Computed values

Se on the In site (SeIn) in chalcopyrite silver indium sulfide (sublattice concentration 1/8) was studied in PET-OMat-S (machine-learned potential), where its substitution energy equals 3.16 eV.
Within MACE-MPA-0 (machine-learned potential), Si on the Ga site (SiGa) in SrPtGa (P-6m2) (sublattice concentration 1/8) is found to have a substitution energy of -0.18 eV.
Within DFT-PBEsol, Se on the Te site (SeTe) in Mg3HgTe4 (P-43m) (sublattice concentration 1/16) is found to have a substitution energy of -0.55 eV.
Within DFT-PBEsol, N on the P site (NP) in TaP (tantalum phosphide) (I41md) (sublattice concentration 1/18) is found to have a substitution energy of 1.17 eV.
Within hybrid DFT (HSE06), V substituting for Mo (site 1 of 3) in Mo3SnS7Te (P3m1) (1 in 9) (remark: doubtful: it includes the strain energy of another functional's geometry) is found to have a substitution energy of 0.05 eV.
S on the O site (SO) in rutile-type iridium oxide (sublattice concentration 1/16) was studied in DFT-PBEsol, where its substitution energy equals 2.12 eV.
Within PBEsol+D3(BJ), Pb on the As site (PbAs) in β-arsenic telluride (R-3m) (sublattice concentration 1/14) (remark: doubtful: it includes the strain energy of another functional's geometry) is found to have a substitution energy of 0.18 eV.
Li on the Sn site (LiSn) in Ti2Sn (P63/mmc) (sublattice concentration 1/12) was studied in PET-OMat-S (machine-learned potential), where its substitution energy equals 1.88 eV.
Within r2SCAN+rVV10, Ti on the Cr site (TiCr) in tetragonal dichromium boride (sublattice concentration 1/16) is found to have a substitution energy of -0.29 eV.
Sb substituting for Te in Mg2SeTe (P4/mmm) (1 in 8) was studied in PET-OMAD-S (machine-learned potential), where its substitution energy equals 1.89 eV.
Within r2SCAN+rVV10, Ti on the Sc site (TiSc) in Sc2Mn2CSi2 (I4/mmm) (sublattice concentration 1/10) (remark: doubtful: it includes the strain energy of another functional's geometry) is found to have a substitution energy of 0.26 eV.
Ga substituting for Sn in YRh5SnP2 (P4/mmm) (1 in 4) was studied in DFT-PBEsol, where its substitution energy equals 0.40 eV.